DFT results

r2SCAN+rVV10 predicts that Na2LuS2 in P-3m1 has an elastic shear modulus of 16 GPa and a modulus of elasticity in tension of 39 GPa. DFT (PBEsol) gives Hf₂TiPt₂AuZn₃ in Cmcm an elastic shear modulus of 42 GPa and a modulus of elasticity in tension of 117 GPa.